optB88-vdW predicts that SSc4 (space group R-3m, rhombohedral) has a cell volume per atom of 22 Å³ per atom.